Calculated properties

* perovskite BaZrO3 supercell of 8 formula units with 2 Zr replaced by Nb and 1 Ba removed, lowest arrangement found, stress-free, space group R-3m: r2SCAN+rVV10 (remark: not checked against measurements) maximum displacement of oxygen atoms from their ideal sites 0.12 Å
* perovskite BaZrO3:Al,F (1 Al_Zr + 1 F_O per 8 f.u.), lowest arrangement found, stress-free, space group P4: r2SCAN+rVV10 (remark: not checked against measurements; its symmetry isn't settled) maximum displacement of oxygen atoms from their ideal sites 0.10 Å, maximum displacement of fluorine atoms from their ideal sites 0.08 Å
* BaTiO3–BaSnO3 perovskite superlattice with (111) orientation, 3 and 1 cation planes in turn, stress-free, space group C2: r2SCAN+rVV10 (remark: not checked against measurements) maximum displacement of oxygen atoms from their ideal sites 0.07 Å